Q: What does r²SCAN+rVV10 give for C₈H₁₀ClN₃O (P-1)?
A: The effective mass of holes in a direction inclined at 16° to [1−10] is 6.7 mₑ and the hole effective mass at 24° from the a axis is 16 mₑ.

Q: What does r²SCAN+U give for K₃CeCr₂O₈ (Cm)?
A: The m_h* along b is 3.0 mₑ and the effective mass of holes in the a direction is 17 mₑ.

Q: What does r2SCAN give for Li₂Ce₂O₂TeSe (P4mm)?
A: The hole eff. mass (ab plane) is 16 mₑ.

Q: What does r²SCAN+rVV10 give for Cs₂TlSb₂Cl₉ (P-3m1)?
A: The hole eff. mass (ab plane) is 2.0 mₑ and the hole mass parallel to the c-axis is 0.56 mₑ.

Q: What does r²SCAN+rVV10 give for Ba2AsI (R-3m)?
A: The hole eff. mass (ab plane) is 3.1 mₑ and the hole mass parallel to the c-axis is 8.1 mₑ.

Task: estimate the r²SCAN+U result for Ba₃Ti₄O₉ (C2).
Answer: m_h* along b 3.4 mₑ, m* of holes at 3° from the c-axis 3.7 mₑ and hole mass 3° off the bc-plane normal 18 mₑ

Task: estimate the r²SCAN+rVV10 result for Rb₃HBrCl (P2₁/m).
Answer: m_h* along b 3.3 mₑ and m_h* (11° from c*) 34 mₑ

Q: What does r2SCAN give for CmCoH6 (R-3m)?
A: The hole eff. mass (ab plane) is 0.40 mₑ and the hole mass parallel to the c-axis is 0.35 mₑ.

Task: estimate the r2SCAN result for Pd(PO₄)(OH) (P-1).
Answer: effective mass of holes in a direction inclined at 10° to [11−1] 1.5 mₑ, effective mass of holes in a direction inclined at 28° to [101] 3.6 mₑ and hole effective mass m_h* at 20° from the b* axis 9.0 mₑ

Q: What does r2SCAN give for LaBiO₃ (R3c)?
A: The hole eff. mass (ab plane) is 4.0 mₑ and the hole mass parallel to the c-axis is 4.2 mₑ.

Task: estimate the r2SCAN result for Rb₃NdTm₂O₆ (C2/m).
Answer: hole effective mass at 12° from the a axis 2.2 mₑ, m_h* along b 3.1 mₑ and m_h* (12° from c*) 4.1 mₑ

Task: estimate the r²SCAN+rVV10 result for C₁₀H₇F₂MnO₂ (P-1).
Answer: effective mass of holes in a direction inclined at 9° to [011] 13 mₑ